zincblende GaAs [F4̄3m], (110) face, 10.0 Å thin film by PET-MAD-S 1.6+D3(BJ) (machine-learned potential) → surface energy 0.83 J/m2; vs measured: surface energy = 0.87 J/m² ((110) face, fracture energy, fracture experiments)
CoNi₂ [P3̄m1], (0001) face, 6.0 Å thin film by MEAM (force field) → surface energy 1.58 J/m2
Ga2NP [Pmn21], (100) surface, 3.5 Å film by PW91 (remark: doubtful: it includes the strain energy of another functional's geometry) → surface energy 0.60 J/m2
L12 LiAu₃, (111) face, 9.2 Å thin film by DFT-PBE (remark: doubtful: it includes the strain energy of another functional's geometry) → surface energy 0.70 J/m2
Hf₅TiC₆ [C2/m], (100) face, 9.7 Å thin film by DFT-PBEsol → surface energy 3.83 J/m2
BaSn₅ [P6/mmm], (112̄0) face, 8.0 Å thin film by DFT (LDA) (remark: doubtful: it includes the strain energy of another functional's geometry) → surface energy 0.64 J/m2
W₆C₅ [C2/m], (110) face, 4.4 Å thin film by DFT-PBEsol → surface energy 2.75 J/m2
RhCo [P6₃/mmc], (101̄0) face, 4.5 Å thin film by PET-OMat-S (machine-learned potential) → surface energy 1.98 J/m2
TiPtSi₂ [Pmn2₁], (100) face, 4.0 Å thin film by optB88-vdW (remark: doubtful: it includes the strain energy of another functional's geometry) → surface energy 1.23 J/m2
ordered Mg₀.₄Cd₀.₂Zn₀.₄S [R3m], (112̄0) face, 3.9 Å thin film by DFT-PBEsol → surface energy 0.40 J/m2
ordered TiSi₀.₅Ge₀.₅ [C2/m], (010) face, 3.6 Å thin film by PW91 (remark: doubtful: it includes the strain energy of another functional's geometry) → surface energy 1.50 J/m2
zincblende AlSb, (110) face, 10.9 Å thin film by PET-OMat-S (machine-learned potential) → surface energy 0.55 J/m2
Bi₂O₂S [I4/mmm], (100) face, 7.6 Å thin film by PBE+D3 → surface energy 0.72 J/m2
MgMnS2 [Cm], (010) surface, 3.6 Å film by SevenNet-0 (machine-learned potential) (remark: not the ground state) → surface energy 0.27 J/m2
ordered Ga₀.₇₅Al₀.₂₅As [P3m1], (112̄0) face, 10.0 Å thin film by TPSS (remark: doubtful: it includes the strain energy of another functional's geometry) → surface energy 0.52 J/m2
RuRh [R3̄m], (112̄0) face, 8.0 Å thin film by DFT-PBEsol → surface energy 3.11 J/m2
rocksalt TiN, (001) face, 6.4 Å thin film by RPBE (remark: doubtful: it includes the strain energy of another functional's geometry) → surface energy 0.97 J/m2
AlN [F4̄3m], (110) face, 12.4 Å thin film by MACE-MPA-0 (machine-learned potential) → surface energy 2.18 J/m2
hcp In [P6₃/mmc], (0001) face, 15.8 Å thin film by DFT (LDA) (remark: doubtful: it includes the strain energy of another functional's geometry) → surface energy 0.50 J/m2; vs measured: In (I4/mmm): mean surface energy = 0.674 J/m² (high temperature, near melting point)
Ga₂AlNP₂ [Imm2], (100) face, 7.2 Å thin film by PET-OMat-S (machine-learned potential) → surface energy 0.78 J/m2
MgPb [R3̄m], (112̄0) face, 7.1 Å thin film by PET-OMat-S (machine-learned potential) → surface energy 0.37 J/m2
ordered Cd₀.₅Zn₀.₅O [P3m1], (112̄0) face, 6.9 Å thin film by PBE+D4 (remark: doubtful: it includes the strain energy of another functional's geometry) → surface energy 0.86 J/m2
Fe₂CoNi [P4/mmm], (110) face, 8.1 Å thin film by MEAM (force field) → surface energy 2.02 J/m2
tetragonal ZrO₂, (100) face, 3.6 Å thin film by rigid-ion Morse (force field) (remark: doubtful) → surface energy 2.16 J/m2; vs measured: ZrO2 (tetragonal, P42/nmc): mean surface energy = 0.9 J/m² (powder, nanostructure, surface enthalpy, nanocrystalline, area from XRD crystallite size, oxide melt solution calorimetry)